transition-state theory on HSE06-D3(BJ)//r2SCAN+rVV10 run on SiO2(101) (α-cristobalite, 4.9 surface Cl/nm²), reaction BuSH → SBu* + H* (by S-H scission, opening one of the surface's Si-O bonds; BuSH = butanethiol), 1.63 nm² surface unit cell, gas-phase pressure of 10 Pa (remark: r2SCAN+rVV10 missed its lab check on sticking probabilities; a lower path may exist; the product can fall back, so it assumes a further step that takes 1 s; with estimated vibrations) finished: log10 of net reaction events per site per second at 150 °C, disregarding competing reactions = -25.7, log10 of net reaction events per site per second at 250 °C, disregarding competing reactions = -23.5, log10 of net reaction events per site per second at 350 °C, disregarding competing reactions = -22.0, log10 of net reaction events per site per second at 450 °C, disregarding competing reactions = -21.0
transition-state theory on r2SCAN+rVV10 run on bare copper(111), reaction Ru(EtCp)2 → Ru(EtCp)* + EtCp* (Ru(EtCp)2 = bis(ethylcyclopentadienyl)ruthenium) at a full inhibitor layer of CF3COOH (bound by CF3COOH → C2O2F3* + ½ H2; 6.1 per nm²), less one molecule per cell,, 1.48 nm² surface unit cell, gas-phase pressure of 10 Pa (remark: not checked against measurements; a surface atom is drawn up, over an unknown barrier; from a constrained structure, not a true saddle; the adsorbed precursor is ionized, so this holds only at about one per cell; the final products' energy is unknown; the inhibitors move aside, over an unknown barrier; with estimated vibrations) finished: log10 of net reaction events per site per second at 150 °C, disregarding competing reactions = -41.9, log10 of net reaction events per site per second at 250 °C, disregarding competing reactions = -34.0, log10 of net reaction events per site per second at 350 °C, disregarding competing reactions = -28.6